## CuCoP2O7 (C2), at 8 GPa
r²SCAN results
net spin moment: 0.4 Bohr magnetons per atom

## CeZnIn (P63/mmc), +2.25% biaxial strain in the (11-20) plane
rev-vdW-DF2 results
net spin moment: 0.3 Bohr magnetons per atom

## paramelaconite (Cu4O3), -0.75% uniaxial strain along [100]
HSE06 results
net spin moment: 0.3 Bohr magnetons per atom

## Co9Cu5 (Amm2), +1.2% biaxial strain in the (001) plane
PBEsol results
net spin moment: 1.0 Bohr magnetons per atom

## CeCoSb2 (P4/nmm), spins up-up-down-down
LDA results
net spin moment: 0.0 Bohr magnetons per atom

## NiAgB2F8 (P-3m1)
MGGAC results
net spin moment: 0.1 Bohr magnetons per atom

## triuranium octoxide (P-31m)
HSE06 results
net spin moment: 0.2 Bohr magnetons per atom

## Eu4Sb2O (I4/mmm)
WC results
net spin moment: 4.0 Bohr magnetons per atom